Calculated properties

PET-MAD-S 1.6 (machine-learned potential) gives the Ti-Ta-Ru compound Ti3TaRu4 in P4/mmm, #123 a formation energy of -0.7 eV per atom.